At the WC level, Ga2AlIn3P2As4 (C222) (remark: doubtful: it includes the strain energy of another functional's geometry) shows an E_mix (ref. In3Ga3P2As4 and In3Al3P2As4, both P2) of 4.464 meV/atom.